First-principles data

Task: estimate the HSE06 result for CdMn2UO6 in #146 (temperature: 300) (remark: without scattering by spins).
Answer: BTE-calculated κ_latt in the direction of easiest heat flow at 300 K (DFT-HSE06) 2.16 W/m·K, average isotopically pure lattice thermal conductivity at 300 K (BTE, HSE06) 2.14 W/m·K, κ_L along a at 300 K (HSE06, BTE) 2.16 W/m·K, κ_L along b at 300 K (BTE, HSE06) 2.16 W/m·K and c-axis lattice thermal conductivity at 300 K from the Boltzmann transport equation with HSE06 2.09 W/m·K